tetragonal Ti2AlCu in P4/mmm / HSE (remark: doubtful: a missing or small moment may come from starting with too little spin, or none) / frequency of the lowest Γ-point optical mode (negative values denote imaginary frequencies) 137.6 cm-1